Computed values

Crystal  Space group  Functional  Remark  K/μ  Speed of sound (longitudinal) [km/s]  Transverse speed of sound [km/s]  Mean sound speed [km/s]  θD [K]  κph,min [W m⁻¹ K⁻¹]
BaLa3In2  Pm, #6  r²SCAN  metallic, and in good metals electrons carry most of the heat  1.95  2.99  1.65  1.84  167  0.33